DFT results

Calculations on the silver gallium selenide AgGaSe2 [Pmn2_1] with MACE-MPA-0 (machine-learned potential) yield a total-energy difference E − E_I-42d of 80.89 meV atom⁻¹. Calculations on CuAu-ordered CuInTe2 [P-4m2] with DFT-PBEsol yield a total-energy difference E − E_I-42d of 4.11 meV atom⁻¹. Calculations on CuAu-ordered CuAlSe2 [P-4m2] with HSE06+D3(BJ) (remark: doubtful: it includes the strain energy of another functional's geometry) yield a total-energy difference E − E_I-42d of 114.3 meV atom⁻¹. Calculations on the silver aluminum selenide AgAlSe2 [P4_2/m] with MS2 (remark: doubtful: it includes the strain energy of another functional's geometry) yield a total-energy difference E − E_I-42d of 59.52 meV atom⁻¹.